Computed values

## H2F3⁻-mediated Si–Ge bond scission in the SiGe model cluster Si(GeH3)(OH)2-GeH3 in water, 3 further explicit waters, etchant at 1 mol/L, associative path
PBE0-D3(BJ)/SMD//B3LYP-D4 results
remark: this method missed its lab check
Gibbs energy of the reactant complex relative to the separated reactants (25 °C): 9.4 kJ/mol
Gibbs energy of the first transition state relative to the separated reactants (Si-F forms and H transfer, 25 °C): 52.9 kJ/mol
Gibbs energy of the first intermediate relative to the separated reactants (adduct, 25 °C): 30.3 kJ/mol
Gibbs energy of the second transition state relative to the separated reactants (2 H transfers, 25 °C): 38.7 kJ/mol
Gibbs energy of the second intermediate relative to the separated reactants (adduct, 25 °C): 39.8 kJ/mol
Gibbs energy of the third transition state relative to the separated reactants (Si-Ge breaks, 25 °C): 39.5 kJ/mol

## (0001)-oriented α-Al2O3 with a hydroxylated surface (15.3 bridging OH sites/nm²), band of the symmetric Al-O stretch of O bonded to two Al and Hf (mixed with the Hf-O stretch of O bonded to two Al and Hf; skeletal bend at Al bonded to six O; one mode per cell) at the reacting site after the step O-H* + Hf(OMe)4 → O-Hf(OMe)3* + MeOH, 1.4 nm² cell
r2SCAN+rVV10 results
remark: not checked against measurements; the product may have lower forms; less sure, as it couples to atoms that were held
infrared intensity (per cell, field normal to the surface): 140 km/mol

## wurtzite cadmium(II) selenide (P63mc, hexagonal), germanium replacing cadmium (Ge_Cd), with the pure elements as reservoirs
rev-vdW-DF2 with HSE06 band edges results
remark: not checked against measurements
formation energy with Fermi level in mid gap: 1.18 eV
most stable charge with Fermi level in mid gap: 2 e

## the gas-phase ion-pair formation e⁻ + Ru(CO)2(PH3) → Ru(CO)2⁻ + PH3⁺ + e⁻
B2GP-PLYP-D3(BJ)//ωB97X-D3(BJ) results
remark: not checked against measurements
thermochemical threshold energy at 0 K: 9.88 eV

## amorphous Ta2O5 with 4.7 OH/nm², reaction [C5H7O2]* + Hf(NMe2)4 → NMe2* + [C5H7O2]Hf(NMe2)3* (Hf(NMe2)4 = tetrakis(dimethylamido)hafnium) at a full inhibitor layer of acetylacetone (enol) (bound by Hacac + OH* → C5H7O2* + H2O; 3.1 per nm²), 1.27 nm² cell
r2SCAN+rVV10 results
remark: not checked against measurements; an unconfirmed saddle; one patch of a glass that a learned potential made; the slab has a lower form
transition-state energy (relative to the separated reactants): 0.71 eV
activation barrier (from the adsorbed state): 1.56 eV

## low-density SiO2 glass, one CO molecule
PBE0-D3(BJ) on r2SCAN+rVV10 geometries results
remark: not checked against measurements; the glass is a bond-switching model
barrier to permeation (highest point of the easiest path through the glass, relative to the free gas, median over 5 cells): -0.11 eV
barrier to diffusion (highest point of the easiest path through the glass, relative to the lowest site, median over 5 cells): 0.22 eV

## 5-layer stack of WSe2 in AbA BcB CaC AcA CaC stacking, sites lettered from the bottom, anions in capitals
rev-vdW-DF2 with spin-orbit coupling results
remark: not checked against measurements
conduction band minimum relative to the vacuum above (at 0.56 of the way from Γ to K): -4.142 eV
share of the conduction band minimum on layer 1 from the bottom: 28 %
share of the conduction band minimum on layer 2 from the bottom: 39 %
share of the conduction band minimum on layer 3 from the bottom: 24 %
share of the conduction band minimum on layer 4 from the bottom: 7 %
share of the conduction band minimum on layer 5 from the bottom: 2 %

## amorphous HfO2 with 6.7 OH/nm², reaction O-[C3H7Cl2Si]* + Hf(NMe2)4 → O-Hf(NMe2)3* + [C3H7Cl2Si]NMe2* (Hf(NMe2)4 = tetrakis(dimethylamido)hafnium) at a full inhibitor layer of trichloro(propyl)silane (bound by Si(nPr)Cl3 + H* → SiC3H7Cl2* + HCl; 2.5 per nm²), 1.19 nm² cell
HSE06-D3(BJ)//r2SCAN+rVV10 results
remark: not checked against measurements; one patch of a glass that a learned potential made; other bonds change too
reaction energy (from the separated reactants to the adsorbed products): -0.08 eV

## pair of neutral C and Re atoms in vacuum, lowest electronic state found, head-on collision, by centre-of-mass energy
scalar-relativistic MP2 results
remark: not checked against measurements
distance of closest approach (at 300 eV): 0.640 Å
distance of closest approach (at 1000 eV): 0.4403 Å
distance of closest approach (at 3000 eV): 0.2932 Å

## one Sc atom on substrate-free monolayer 1H-WSe2 with one vacant W site
rev-vdW-DF2 on r2SCAN+rVV10 geometries results
remark: not checked against measurements; leaving the opening costs more
barrier to pass through the sheet from its deepest site: 4.51 eV

## N–Si bond cleavage in adsorbed SiN on Rh(211), leaving N* and Si*
harmonic transition-state theory on optB88-vdW//rev-vdW-DF2 results
remark: the same calculation in rev-vdW-DF2 missed its lab check on barriers
log10 of the forward rate constant in s⁻¹ (200 °C): 5.0
log10 of the forward rate constant in s⁻¹ (300 °C): 6.4
log10 of the forward rate constant in s⁻¹ (400 °C): 7.4
log10 of the backward rate constant in s⁻¹ (300 °C, per site at unit coverages): 1.6

## decomposition of chemisorbed or physisorbed SiCl2N(CH3)2 to surface-bound SiClN(CH3)2 and Cl on Ni/Si-terminated NiSi(111)
harmonic transition-state theory on RPBE//rev-vdW-DF2 results
remark: the surface itself rearranges
log10 of the backward rate constant in s⁻¹ (300 °C, per site at unit coverages): -0.6

## the aqueous cleavage of the Ge-O bond of Ge(OH)2F-OSiH3 (a cluster model of SiGe's oxide) by HCl, 3 further explicit waters, etchant at 1 mol/L, its parts already together, associative path
ωB97M-V/SMD//B3LYP-D4 results
remark: this method missed its lab check; in ωB97M-V/SMD it lies below a neighboring minimum, so is no barrier from that side
Gibbs energy of the second transition state relative to the separated reactants (H transfer, 25 °C): 16.6 kJ/mol

## amorphous TiO2 with 4.1 OH/nm², reaction Ru(tmm)(CO)3 → Ru(tmm)(CO)2* + CO (Ru(tmm)(CO)3 = tricarbonyl(trimethylenemethane)ruthenium) at a full inhibitor layer of butylphosphonic acid (bound by BuPO3H2 + OH* → PC4H10O3* + H2O; 3.4 per nm²), 1.46 nm² cell, gas at 10 Pa
transition-state theory on ωB97M-V//r2SCAN+rVV10 results
remark: not checked against measurements; one patch of a glass that a learned potential made; with estimated vibrations
log10 of the rate constant of the reaction from the adsorbed state in s⁻¹ (250 °C): -9.3

## cubic Au (gold) (Fm-3m, cubic), substitutional Pd on the Au site at the maximum of the generalized stacking fault energy (GSFE) curve for 1/6[11-2] slip on the (111) plane
r2SCAN results
Bader charge of Pd (on the site nearest the fault plane): 0.08 e
distance from Pd to its nearest atom (on the site nearest the fault plane): 2.832 Å
Bader charge of Pd (far from the fault): 0.08 e
distance from Pd to its nearest atom (far from the fault): 2.892 Å
relaxation volume (far from the fault): -2.9 Å³

## amorphous Ga-Zn oxide (Ga:Zn = 5:1), O vacancy (charge +1; the missing O was bonded to 2 Ga and 1 Zn; nearest metals Ga at 1.8 Å, Ga at 2.1 Å, Zn at 2.4 Å, Ga at 2.8 Å and Ga at 3.2 Å)
LAK on r2SCAN geometries results
remark: not checked against measurements; a learned potential made the glass; this form is never the stable one in HSE06
standard deviation of the whole ESR pattern from In, Ga and H hyperfine splittings: 101.6 mT
standard deviation of the whole ESR pattern from In, Ga and H hyperfine splittings (without the nucleus that adds most): 11.2 mT
participation ratio of the spin (as a share of a cell of about 170 atoms): 0.041

## ZrBr4 adsorbed on Si-terminated ZrSi2(021) (axes c < a < b)
rev-vdW-DF2 results
shortest bond from adsorbate Zr to surface Si: 2.82 Å
shortest bond from adsorbate Zr to surface Zr: 3.71 Å
shortest bond from adsorbate Br to surface Zr: 2.84 Å
longest Zr-Br bond length within the adsorbate: 2.67 Å

## orthorhombic CuMg4Y (Cmmm, orthorhombic), r2SCAN structure, axes c < a < b
PBEsol results
ballistic conductance per area (across the (001) plane): 0.459 ×10¹⁵ S/m²
ballistic conductance per area (across the (100) plane): 0.305 ×10¹⁵ S/m²
ballistic conductance per area (across the (010) plane): 0.292 ×10¹⁵ S/m²
ballistic conductance per area (across the (110) plane): 0.308 ×10¹⁵ S/m²
ballistic conductance per area (across the (101) plane): 0.464 ×10¹⁵ S/m²
ballistic conductance per area (across the (011) plane): 0.461 ×10¹⁵ S/m²

## hexagonal AlTi2N (P63/mmc, hexagonal)
RPBE on rescaled r2SCAN geometries results
energy of formation: -1.06 eV per atom

## gas-phase ion-pair formation e⁻ + Ir(hfac) → Ir⁺ + hfac⁻ + e⁻, hfac: hexafluoroacetylacetonato
r2SCAN-D4//ωB97X-D3(BJ) results
remark: not checked against measurements; includes a large, rough spin-orbit shift; a ground state's spin is unsure
thermochemical threshold energy at 0 K: 8.57 eV

## gaseous CFClBr, name: bromochlorofluoromethyl radical
ωB97M-V//ωB97X-D3(BJ) results
root-mean-square radius of the orbital emptied by vertical ionization: 1.6 Å

## amorphous InGaZnO4 (cooled at 270 K/ps), O atom (bonded to 2 Ga and 1 Zn; 1.92 Å from the defect) at interstitial H (charge +1; as a hydroxyl; nearest metals Zn at 2.4 Å, Zn at 2.6 Å, In at 2.7 Å, Ga at 3.0 Å and In at 3.0 Å)
r2SCAN results
remark: such values missed their lab check; a learned potential made the glass; includes a lasting rearrangement of the glass
quadrupole coupling C_Q of ¹⁷O: 3.97 MHz
field-gradient asymmetry η: 0.26

## β-Si3N4(0001) termination carrying 6.0 OH + 6.0 NH per nm², surface N atom (bonded to 3 Si; 2.8 Å below the surface's top heavy atom; one of 12 alike)
r2SCAN+rVV10 results
remark: the surface is metastable, as it has a lower form
shortest bond length N-Si: 1.73 Å
longest bond length N-Si: 1.74 Å

## orthorhombic TiSi2 (titanium disilicide) (Fddd, orthorhombic), C54 structure, axes b < a < c, in shear on (001) along [110], other stresses relaxed
r2SCAN results
shear modulus (at small strain): 86 GPa

## alpha-gallium mononitride, fluorine replacing nitrogen (F_N), net spin 0 μB at charge +2 and 1 μB at charge +1
r2SCAN results
remark: one charge is never the lowest (negative U); one vibration describes it poorly; from an extrapolated curve; such values missed their lab check
Huang Rhys factor (charge +1, from the geometry of charge +2): 30

## reaction Mo((CH3)3CN)2(N(CH3)2)2* → Mo((CH3)3CN)2(CH3NCH2)(N(CH3)2)* + H* on Si-terminated tetragonal MoSi2(112)
harmonic transition-state theory on optB88-vdW//rev-vdW-DF2 results
remark: the same calculation in rev-vdW-DF2 missed its lab check on barriers; the surface itself rearranges; the barrier may be far too high, as the path may not begin at the reactant's lowest pose
log10 of the forward rate constant in s⁻¹ (200 °C): -2.4
log10 of the forward rate constant in s⁻¹ (300 °C): 0.0
log10 of the forward rate constant in s⁻¹ (400 °C): 1.7
log10 of the backward rate constant in s⁻¹ (300 °C, per site at unit coverages): -0.2
log10 of the reaction probability per collision from the gas (300 °C): 0.0

## cubic yttrium sesquioxide (Ia-3, cubic), ruthenium interstitial defect (Ru_i), in the growth that favours it most, with chemical potentials relative to the elements of 0 eV for Ru
r2SCAN with HSE06 band edges results
remark: a lower state may be missing; not checked against measurements
formation energy with Fermi level at valence band top (charge +2): -2.39 eV
formation energy with Fermi level at valence band top (charge +1): 1.21 eV
formation energy with Fermi level at valence band top (charge 0): 5.33 eV
formation energy with Fermi level at valence band top (charge -1): 10.19 eV
formation energy with Fermi level at valence band top (charge -2): 14.82 eV
formation energy with Fermi level in mid gap: 3.27 eV

## a-InGaZnO (In:Ga:Zn = 2:1:1), In atom (neighbours O at 2.10, 2.14, 2.17, 2.25, 2.25 and 2.33 Å; nearest metal Ga at 3.07 Å; 4.38 Å from the defect) at an O vacancy (charge +1; the missing O was bonded to 3 In and 1 Zn; nearest metals In at 1.4 Å, In at 2.5 Å, In at 2.6 Å, Zn at 2.6 Å and Zn at 3.6 Å)
LAK on r2SCAN geometries results
remark: a learned potential made the glass; it may ionize in a larger cell; this form is never the stable one in HSE06
net s spin on the atom (in its PAW sphere): 0.006 electrons
net p spin on the atom (in its PAW sphere): 0.002 electrons
net d spin on the atom (in its PAW sphere): 0.000 electrons

## fivefold-coordinated site on ScF3(100), reaction Sc(acac)* + 2 F* → Sc vacancy + ScF2(acac)(g) at a top Sc atom (originally bonded to 5 F), 1.62 nm² cell
rev-vdW-DF2//r2SCAN+rVV10 results
remark: not checked against measurements; the vacancy's form may be peculiar to r2SCAN+rVV10
desorption energy of the etch product: 4.96 eV

## Al2O3 on Al0.25Ga0.75N(0001), O vacancy (charge +2; 0.8 Å into the amorphous Al2O3 from the interface at the Ga face (0001) of Al0.25Ga0.75N; nearest its centre are Al at 2.1 Å, O at 2.2 Å and Al at 2.2 Å) in a stack
PBEsol on HSE06 geometries results
remark: atoms' shifts narrowly missed their lab check; one small model of the interface; the glass has partly ordered
initial-state N 1s binding-energy shift caused by the defect (one atom 3.2 Å from the defect's centre): 0.86 eV
initial-state Al 2p binding-energy shift caused by the defect (one atom 3.2 Å from the defect's centre): 0.77 eV
initial-state N 1s binding-energy shift caused by the defect (one atom 3.3 Å from the defect's centre): 0.82 eV
initial-state Al 2p binding-energy shift caused by the defect (one atom 3.3 Å from the defect's centre): 0.83 eV
initial-state Ga 2p binding-energy shift caused by the defect (one atom 3.3 Å from the defect's centre): 0.75 eV

## shorted thin-film capacitor of wurtzite-structured Al0.67Sc0.33N(0001) with Ti-terminated TiN(111) as top and bottom electrodes, 8 cation planes thick, ordered alloy with zigzag chains of the rarer cation, at -2% biaxial strain, rock-salt TiN strained to fit the film, abrupt single-domain model, at the interface that the polarization points away from
r2SCAN+rVV10 results
remark: not checked against measurements; the electrode is strained by up to 7.5%
areal density of contacts from the film's N to the electrode's Ti: 26.4 per nm²
shortest length of contacts from the film's N to the electrode's Ti: 2.18 Å
mean length of contacts from the film's N to the electrode's Ti: 2.28 Å
areal density of contacts from the film's Al to the electrode's Ti: 15.1 per nm²
shortest length of contacts from the film's Al to the electrode's Ti: 2.66 Å
mean length of contacts from the film's Al to the electrode's Ti: 2.89 Å

## germanium impurity at the CSL Σ5 (210)[001] symmetric tilt boundary in fcc copper, substituting on the most open Cu site, one solute atom per 0.86 nm²
r2SCAN results
remark: this method missed its lab check
segregation energy from a substitutional site in bulk Cu (negative if bound): -0.24 eV